Calculated properties

With r²SCAN molecular dynamics, we obtain for the recoil ejection of Sn from the surface of adsorbate-free rutile SnO2(110) (kick along the outward normal to the Sn atom, which has 5 Sn-O bonds to the surface and lies 1.59 Å below the highest atom, 1.29 nm² cell at 0 K, one trajectory after a recoil of 16.08 eV) a restoring force on the tin atom at t = 10.17 fs of 4.03 eV/Å, a restoring force on the tin atom at t = 21.6 fs of 2.67 eV/Å, a restoring force on the tin atom at t = 33.82 fs of 3.19 eV/Å, a restoring force on the tin atom at t = 44.66 fs of 3.05 eV/Å, a restoring force on the tin atom at t = 58.66 fs of 4.14 eV/Å and a restoring force on the tin atom at t = 71.81 fs of 4.11 eV/Å.